Calculated properties

Compound & Space group & Case & Method & Mean distance from Si to its 4 nearest neighbours [Å] \\
\hline
SiGe & Pmma & 4 + 4 superlattice & r2SCAN & 2.381 \\